Simulation summary

Formula	Case	Theory	Remark	Adsorption energy E_ads (negative = exothermic) [eV]
AlMe3 adsorbed on bare amorphous InGaZnO4	adsorbed without dissociation, 0.86/nm²	HSE06-D3//r²SCAN+rVV10	not checked against measurements; one small patch, and a learned potential made the glass; counts from the monomer, though the vapour can be largely dimers; at best metastable, as a reacted form is lower in r2SCAN+rVV10	-2.44